Simulation summary

Calculations on As on N's site next to Zn on Ga's site in wurtzite GaN [P63mc] (charge 0, spin 1/2, about Cs symmetry, nucleus: Ga with 4 N at 1.93 to 1.97 Å, 3.24 Å from the atom with the most spin) with DD-PBE0 on HSE06 geometries yield a nuclear quadrupole coupling constant (NQCC) of gallium-69 of -8.22 MHz and a Voronoi atomic spin population ρ of -0.001 electrons.

With DD-PBE0 on HSE06 geometries, we obtain for the Ga vacancy in monoclinic Ga2O3 (charge +1, spin 1, on the Ga site with 4 O at a mean 1.84 Å, about C1 symmetry, nucleus: Ga with 6 O at 1.91 to 2.17 Å, 8.55 Å from the atom with the most spin) (remark: a lower, rearranged state exists; the state is in doubt) a nuclear quadrupole coupling constant (NQCC) of gallium-69 of 25.3 MHz and a Voronoi atomic spin population ρ of -0.001 electrons.